DFT results

bare TiN(100), surface Ti atom (bonded to 5 N, and to W of the adsorbate; level with the adsorbate-free surface's top heavy atom) beside the adsorbed product of the step W(CO)6 → W(CO)5* + CO*, coverage 0.86 per nm² / r²SCAN+rVV10 (remark: the program warned about the relaxation's electronic state; the product may have lower forms) / minimum Ti–N bond length: 2.10 angstrom / largest bonded Ti–N distance: 2.13 angstrom / length of the Ti-W bond to the adsorbed species: 3.21 angstrom